Simulation summary

We ran HSE06 on LiYS2 [P-3m1] and found that its formation energy is -1.99 eV/atom. We ran r2SCAN+rVV10 on Ge3STe2 [Cm] and found that its formation energy is -0.10 eV/atom. We ran r²SCAN on Pt2Ge3SeTe4 [Imm2, No. 44] and found that its formation energy is -0.05 eV/atom. We ran r²SCAN on MgLaGa2 [P4/mmm, No. 123] and found that its formation energy is -0.41 eV/atom. When TiIrAgCu [F-43m, No. 216] is calculated with optB86b-vdW, the formation energy is -0.18 eV/atom. When HfTi2WN4 [Pmm2, No. 25] is calculated with SevenNet-0 (machine-learned potential), the formation energy is -1.35 eV/atom. When GaAl2B2Sb5 [R3m] is calculated with TPSS (remark: doubtful: it includes the strain energy of another functional's geometry), the formation energy is 0.24 eV/atom. When PdSi2 [I4/mcm, No. 140] is calculated with HSE06, the formation energy is -0.14 eV/atom. We ran r²SCAN on BaCu2O2 [I41/amd, No. 141] and found that its formation energy is -1.50 eV/atom. We ran PET-MAD-S 1.6 (machine-learned potential) on FrBaF3 [R3c, No. 161] and found that its formation energy is -3.57 eV/atom. We ran MACE-MPA-0 (machine-learned potential) on YGaN2 [I-42d, No. 122] and found that its formation energy is -0.90 eV/atom. When CaCdZn2Te4 [P-4m2] is calculated with PBEsol, the formation energy is -0.59 eV/atom. When scheelite-type CaMoO4 [I41/a, No. 88] is calculated with PBEsol, the formation energy is -2.59 eV/atom. In the lab, CaMoO4 (I41/a) shows a formation enthalpy of -1541.4 kJ/mol, or -2.6626 eV/atom (single crystal, 298 K). When In2AlGaO6 [Cm, No. 8] is calculated with HSE06+D3(BJ), the formation energy is -2.05 eV/atom. We ran PBEsol on ordered Mg0.2Cd0.8S [I-4, No. 82] and found that its formation energy is -0.80 eV/atom. We ran PBEsol on Ba6SeSTe4 [C2/m, No. 12] and found that its formation energy is -1.88 eV/atom. We ran WC on Cu3Ga2 [C2/m, No. 12] (remark: doubtful: it includes the strain energy of another functional's geometry) and found that its formation energy is -0.07 eV/atom. When Hf2MnRh [P4/mmm, No. 123] is calculated with r2SCAN-L, the formation energy is -0.60 eV/atom. We ran PET-MAD-S 1.6+D3(BJ) (machine-learned potential) on BiSbS2F2 [Pmn21, No. 31] and found that its formation energy is -1.38 eV/atom. We ran PBEsol on CsCP [R3m, No. 160] and found that its formation energy is 0.60 eV/atom. We ran PET-MAD-S 1.6 (machine-learned potential) on CsLiHgTe2 [I-4m2, No. 119] and found that its formation energy is -0.93 eV/atom. We ran LDA on CaIn2PbI6 [R3, No. 146] and found that its formation energy is -1.21 eV/atom. We ran RPA@r2SCAN on CsBaIrH6 [F-43m] and found that its formation energy is -0.50 eV/atom. When ScInS3 [P21/m, No. 11] is calculated with PET-OMat-S+D3(BJ) (machine-learned potential), the formation energy is -1.29 eV/atom. When ordered La2Se2.75S0.25 [Pm, No. 6] is calculated with PBEsol, the formation energy is -2.06 eV/atom. We ran PBEsol on TiMoGe4 [Cmmm, No. 65] and found that its formation energy is -0.32 eV/atom. When GaIn2BP4 [Amm2, No. 38] is calculated with WC (remark: doubtful: it includes the strain energy of another functional's geometry), the formation energy is -0.07 eV/atom. When CsHSe [Ama2, No. 40] is calculated with PBEsol, the formation energy is -0.72 eV/atom. Experiment gives CsHSe (Pm-3m) a formation enthalpy of -36.7 kcal/mol (298 K). We ran PBEsol on LiPr2S3H [Immm, No. 71] and found that its formation energy is -1.61 eV/atom. We ran r²SCAN on RbCsAg2Au2P2 [C2, No. 5] and found that its formation energy is -0.36 eV/atom. We ran PBEsol on YMn2SnSi [Cmcm, No. 63] and found that its formation energy is -0.38 eV/atom. When Au2CaSiSe2Te2 [C2, No. 5] is calculated with LDA (remark: doubtful: it includes the strain energy of another functional's geometry), the formation energy is -0.46 eV/atom.